Computed values

TiRhAs (F-43m, no. 216); DFT-r2SCAN; mean on site force constant (Ti) 178 N/m; mean on site force constant (Rh) 206 N/m; mean on site force constant (As) 173 N/m
Ag₂Ga₂Te₃S (C2, no. 5); DFT-HSE06; electronic permittivity 8.09; refractive index 2.84; birefringence 0.044; reflectance below the gap 0.230; electronic polarisability 37.1 Å³ per formula unit
pseudobrookite-type Ga₂TiO₅, p-type carriers; HSE06 with spin–orbit coupling; Seebeck coefficient at 600 K (doping 1e+18 per cm³) 739 μV/K; Seebeck coefficient at 600 K (doping 1e+19 per cm³) 541 μV/K; Seebeck coefficient at 600 K (doping 1e+20 per cm³) 344 μV/K; Seebeck coefficient at 600 K (doping 1e+21 per cm³) 161 μV/K
neodymium oxyorthosilicate (P2₁/c, no. 14); DFT-r2SCAN (remark: without LO-TO splitting); highest zone-center phonon 1012 cm⁻¹